{"compound": "Au5AgZn4", "space_group": "P4/mmm", "system": "(110) surface, 8.6 Å film", "method": "r2SCAN+SOC", "theoretical band gap [eV]": 0.00}